We ran transition-state theory on ωB97M-V//r²SCAN+rVV10 on H2 adsorbed on product state of Ru(chd)(CO)₃ → Ru(chd)(CO)₂* + CO on amorphous HfO₂ with 6.7 OH per nm² (1.19 nm² cell, gas at 10 Pa) (remark: not checked against measurements; one patch of a glass that a learned potential made) and found that its log10 of the equilibrium fractional coverage by the intact molecule, ignoring reactions (250 °C) is -7.7.